r²SCAN predicts that the 28 In atoms in non-crystalline In–Ga–Zn oxide with [In]:[Ga]:[Zn] = 2:1:2 (defect-free, quenched sample 5) (remark: not checked against measurements; a learned potential made the glass) has an initial-state ΔBE(In 1s), avg. of the 17 atoms bonded to 5 O vs. avg. of all In of 0.10 eV and an initial-state ΔBE(In 1s), avg. of the 9 atoms bonded to 6 O vs. avg. of all In of -0.23 eV. r²SCAN predicts that the 36 In atoms in non-crystalline In–Ga–Zn oxide with [In]:[Ga]:[Zn] = 3:2:1 (defect-free, quenched sample 6) (remark: not checked against measurements; a learned potential made the glass) has an initial-state ΔBE(In 1s), avg. of the 19 atoms bonded to 5 O vs. avg. of all In of 0.03 eV and an initial-state ΔBE(In 1s), avg. of the 16 atoms bonded to 6 O vs. avg. of all In of -0.06 eV. r²SCAN predicts that the 30 In atoms in amorphous In-Ga-Zn oxide (In:Ga:Zn = 5:1:6) (defect-free, quenched sample 5) (remark: not checked against measurements; a learned potential made the glass) has an initial-state ΔBE(In 1s), avg. of the 19 atoms bonded to 5 O vs. avg. of all In of 0.04 eV and an initial-state ΔBE(In 1s), avg. of the 10 atoms bonded to 6 O vs. avg. of all In of -0.06 eV.